We ran PBEsol on tetragonal Sc3CoIrSn (I4/mmm, #139) and found that its ΔEf is -0.7 eV per atom.
We ran RPA@r2SCAN on monoclinic TaNb2N3 (Cm, #8) and found that its ΔEf is -1.2 eV per atom.
When hexagonal ordered Zr2BSn0.5Ge0.5 (P-6m2, #187) is calculated with PET-MAD-S 1.6 (machine-learned potential), the ΔEf is -0.6 eV per atom.
When triclinic SrCu2SiSSe3 (P1, #1) is calculated with MACE-MPA-0 (machine-learned potential), the ΔEf is -0.8 eV per atom.
When rhombohedral CuSiAsTe (R3m, #160) is calculated with TPSS (remark: doubtful: it includes the strain energy of another functional's geometry), the ΔEf is 0.1 eV per atom.
Measurements on Sc2S3 (Fddd) find a formation enthalpy of -1171.5 kJ/mol (298 K). We ran r²SCAN on Sc2S3 (P21/m) and found that its ΔEf is -2.2 eV per atom.
When Ti2N2O (C2/m) is calculated with MACE-MPA-0 (machine-learned potential), the ΔEf is -2.0 eV per atom.
When monoclinic NaAlSe2O8 (C2/m, #12) is calculated with SevenNet-0 (machine-learned potential), the ΔEf is -1.4 eV per atom.
We ran r²SCAN on trigonal Cu2TeF6 (P-31m, #162) and found that its ΔEf is -1.6 eV per atom.
When Mg2Y3Ag (P4/mmm) is calculated with PET-OMat-S (machine-learned potential), the ΔEf is -0.2 eV per atom.
When orthorhombic InGa2P3 (Imm2, #44) is calculated with AM05, the ΔEf is -0.3 eV per atom.
We ran MS2 on hexagonal KNaS (P6_3/mmc, #194) (remark: doubtful: it includes the strain energy of another functional's geometry) and found that its ΔEf is -1.2 eV per atom.
When TiTa2CN2 (P3m1) is calculated with RPA@PBEsol (remark: doubtful: it includes the strain energy of another functional's geometry), the ΔEf is -0.9 eV per atom.
When monoclinic V3IrRh2 (C2/m, #12) is calculated with rVV10 (remark: doubtful: it includes the strain energy of another functional's geometry), the ΔEf is -0.4 eV per atom.
We ran PET-OMAD-S (machine-learned potential) on orthorhombic Pd3Ag (Cmmm, #65) and found that its ΔEf is 0.0 eV per atom.
We ran rev-vdW-DF2 on tetragonal ordered Cs0.25Rb0.5K0.25H (P4/mmm, #123) and found that its ΔEf is 0.0 eV per atom.
When cubic NbCu3 (Pm-3m, #221) is calculated with optB88-vdW, the ΔEf is 0.4 eV per atom.
When orthorhombic ordered Hg0.2Zn0.8Se0.8Te0.2 (Imm2, #44) is calculated with PET-OMAD-S+D3(BJ) (machine-learned potential), the ΔEf is -0.4 eV per atom.
We ran r²SCAN on orthorhombic BaZnOS (Cmcm, #63) and found that its ΔEf is -2.1 eV per atom.
We ran WC on rhombohedral IrRh3P4S4 (R3, #146) (remark: doubtful: it includes the strain energy of another functional's geometry) and found that its ΔEf is -0.8 eV per atom.
We ran rev-vdW-DF2 on monoclinic Pt3TeS2Se3 (Cm, #8) (remark: doubtful: it includes the strain energy of another functional's geometry) and found that its ΔEf is -0.4 eV per atom.
We ran PET-OMat-S (machine-learned potential) on trigonal SnPb5Te6 (P-31m, #162) and found that its ΔEf is -0.4 eV per atom.
We ran HSE06 on BaRhSiO6 (P312) and found that its ΔEf is -1.7 eV per atom.
We ran PBEsol on tetragonal Mg3Sc4Ti (P4/mmm, #123) and found that its ΔEf is 0.0 eV per atom.
We ran MACE-MPA-0 (machine-learned potential) on Y6SnGeC2 (Fm-3m) and found that its ΔEf is -0.6 eV per atom.
We ran r²SCAN on orthorhombic W2IrNi (Pmmm, #47) and found that its ΔEf is -0.1 eV per atom.
We ran PET-OMAD-S (machine-learned potential) on cubic ordered YSe0.75S0.25 (Pm-3m, #221) and found that its ΔEf is -1.9 eV per atom.
When Sc2GeS (P63/mmc) is calculated with vdW-DF3-opt2, the ΔEf is -1.4 eV per atom.
When Zr2TiCu (P42/mmc) is calculated with WC (remark: doubtful: it includes the strain energy of another functional's geometry), the ΔEf is 0.0 eV per atom.
When cubic Ta2WCu (Fm-3m, #225) is calculated with PET-OMat-S (machine-learned potential), the ΔEf is 0.1 eV per atom.
When HfZrV10 (C2/m) is calculated with optB88-vdW (remark: doubtful: it includes the strain energy of another functional's geometry), the ΔEf is 0.1 eV per atom.
In the lab, VB2 (P6/mmm) shows a formation enthalpy of -203.8 kJ/mol, or -0.7041 eV/atom (298.15 K). We ran LDA on AlB2-type VB2 (P6/mmm, #191) and found that its ΔEf is -0.8 eV per atom.